DFT results

Task: estimate the PBEsol result for SnSi2O6 (C2) (+0.8% biaxial strain in the (001) plane).
Answer: volume 14.3 Å³/atom

Q: What does PBE give for GaMnSe₂Cl (P2/m) (remark: not the ground state)?
A: The density of states within about 0.2 eV of the Fermi level is 0.179 states/eV per atom, the spin polarisation near the Fermi level is 20.25 % and the largest spin moment on one atom is 4.290 μB.

Task: estimate the PBEsol result for Fe4Co2PtNi (Amm2) (-1.2% uniaxial strain along [100]).
Answer: magnetic moment 1.88 μB/atom

Task: estimate the PBE result for SrMgF₄ (strontium magnesium fluoride) (Pmn2₁).
Answer: formation energy -3.58 eV/atom